First-principles data

[r2SCAN] FeTh₂S₅ in C2/c, monoclinic: average volume per atom = 21.6 A^3/atom
[PBE] Dy₂YO₄I in Cmcm, orthorhombic: E_form = -3.24 eV per atom
[r2SCAN] Li₂Cu₂GeO₅ in C2, monoclinic: average volume per atom = 10.6 A^3/atom
[r2SCAN] Si in Im3̄m, cubic: calculated minimum vertical gap between the valence and conduction bands = 0.49 eV; vs observed: Si (Fd-3m): smallest direct gap = 3.4 eV (300 K)
[r2SCAN+rVV10] SrHf2O4F2 in C2/c: crystal density = 8.04 g cm⁻³, energy above the lowest-energy combination of other phases = 83 meV/atom, E_coh = 7.09 eV per atom
[r2SCAN+rVV10] Zn₄TlAs₃ in R3̄m, rhombohedral: E_form = -0.17 eV per atom
[r2SCAN+rVV10] PbSnF₈ in I4̄m2, tetragonal: average volume per atom = 12.2 A^3/atom
[r2SCAN+rVV10] K₂BaMo₂O₈ in R3̄m, rhombohedral: E_form = -2.54 eV per atom
[PBE] LiMnCrF₆ in C2/c, monoclinic: total magnetic moment per atom = 0.89 μ_B/atom; vs observed: LiMnCrF6 (phase not stated): saturation moment per atom = 0.456 μB (4.2 K)
[HSE06] TlIO₃ in Pnma, orthorhombic: calculated minimum vertical gap between the valence and conduction bands = 3.66 eV
[r2SCAN] Li2GeO3 in Cmc21: E_form = -2.13 eV per atom
[HSE06] YbMg₂Sb₂ in P3̄m1, trigonal: calculated minimum vertical gap between the valence and conduction bands = 1.78 eV
[r2SCAN] Fe5Zn2P in I4/mcm: crystal density = 7.40 g cm⁻³, energy above the lowest-energy combination of other phases = 178 meV/atom, E_coh = 3.67 eV per atom, electronic DOS g(EF) = 0.31 per eV per atom
[HSE06] Tl₂PbGeSe₄ in I4̄2m, tetragonal: calculated bandgap = 1.40 eV
[r2SCAN+rVV10] NiMn₂GeO₆ in R3, rhombohedral: total magnetic moment per atom = 0.40 μ_B/atom
[PBE] MnHfTaO₆ in P4₂nm, tetragonal: crystal density = 7.91 g cm⁻³, energy above the lowest-energy combination of other phases = 47 meV/atom, E_coh = 6.80 eV per atom
[HSE06] NiZr2S4 in Cm: calculated minimum vertical gap between the valence and conduction bands = 0.75 eV
[r2SCAN+U] GdCrO₄ in I4₁/amd, tetragonal: relative volume change on filling with lithium = 6.1 %, average Li insertion potential vs. Li metal = 2.49 V, average binding energy Eb of Li in the voids of the host lattice = 2.49 eV per atom, lithium atoms accommodated per host formula unit = 1, decomposition energy after filling with lithium (negative if stable) = 103 meV/atom
[r2SCAN] Os in P6/mmm, hexagonal, no spin: crystal density = 20.39 g cm⁻³, E_coh = 6.90 eV per atom, electronic DOS g(EF) = 1.264 per eV per atom; vs observed: Os (P63/mmc): cohesive energy = 787 kJ/mol, or 8.16 eV per atom (sublimation enthalpy to atoms); Os (hcp, P63/mmc): density = 22.7 g/cm³ (293 K)
[PBE] CsPt₂Se₃ in R3̄m, rhombohedral: E_form = -0.68 eV per atom
[r2SCAN] CsSn₂O₃F₃ in F4̄3m, cubic: calculated minimum vertical gap between the valence and conduction bands = 2.88 eV
[r2SCAN+U+rVV10] LiCoCl₃ in R3c, rhombohedral: E_form = -1.43 eV per atom
[HSE06] Rb2CuInCl6 in Fmm2: calculated bandgap = 2.79 eV
[rev-vdW-DF2] CsNa3O2 in R-3m: crystal density = 3.46 g cm⁻³, energy above the lowest-energy combination of other phases = 7 meV/atom